crystal, symmetry, method, result
Rb4Cu2SbP, Amm2, r²SCAN+rVV10, calculated electronic band gap 1.32 eV
BaCa2MgIn4, R-3m, r2SCAN, intensity reflection coefficient at 450 nm 57 %; intensity reflection coefficient at 550 nm 67 %; intensity reflection coefficient at 633 nm 68 %; intensity reflection coefficient at 650 nm 68 %
RbGa3S5, P21/c, r²SCAN+rVV10 shifted to the HSE06 gap, direct absorption edge (α = 1 μm⁻¹) 3.94 eV; calculated absorption onset relative to the band gap 0.16 eV; direct absorption edge (α = 10 μm⁻¹) 4.52 eV; optical absorption coefficient for vertical transitions at a wavelength of 589 nm 0.00 per μm; ideal PCE at 0.5 μm absorber thickness (direct transitions only) 0.1 %
ordered Zr0.75Ti0.25Au, P4mm, r2SCAN, D(EF) with spin-orbit interaction 0.52 per eV per atom
Sc2OsTl, P4/mmm, r2SCAN, NN Sc–Os separation 2.78 Å; NN Sc–Tl separation 3.15 Å
Co7Ge3, C2/m, r2SCAN, per-atom electron population of the occupied Co(3d) states 7.9; Co 3d-band center vs. EF (occupied states) -2.61 eV; per-atom electron population of the occupied Ge(4s) states 1.4; Ge 4s-band center vs. EF (occupied states) -10.15 eV; per-atom electron population of the occupied Ge(4p) states 3.1; Ge 4p-band center vs. EF (occupied states) -5.01 eV
Nb3SBrCl6, P3m1, r²SCAN+rVV10 shifted to the HSE06 gap, ordinary index no at 589 nm (E ⊥ c) 2.14; RI at 589 nm (along c) 2.57
AgIn2Sn, P4/mmm, r2SCAN, per-atom electron population of the occupied Ag(4d) states 9.8; Ag 4d-band center vs. EF (occupied states) -5.24 eV; per-atom electron population of the occupied In(5s) states 1.3; In 5s-band center vs. EF (occupied states) -4.98 eV; per-atom electron population of the occupied In(5p) states 2.0; In 5p-band center vs. EF (occupied states) -3.67 eV